Calculated properties

r2SCAN+rVV10 predicts that the Co monomer on Ta(110) with a quarter of the first-layer atoms replaced by Zr (remark: functionals disagree on its spin; the slab's magnetism may be an artefact; the added element's arrangement is assumed) has a nearest Ta neighbor distance at the minimum-energy binding site of 2.47 Å, a perpendicular height over the clean surface's highest atom, in the most favorable site of 1.41 Å, a QTAIM (Bader) charge at the minimum-energy site of -0.70 e and an absolute Hirshfeld spin moment of the adatom at its most stable site of 1.65 μ_B.